Formula	System	Method	Remark	+2/0 trap level above the valence band edge of 4H-SiC [eV]
O vacancy with added 2 H near the interface of nitrided SiO2 on the polar faces of 4H-SiC	0.9 Å into the amorphous SiO2 from interface 1, the Si face, (0001), of 4H-SiC against nitrided SiO2	r²SCAN	one site in one model; the same calculation in HSE06 missed its lab check	0.23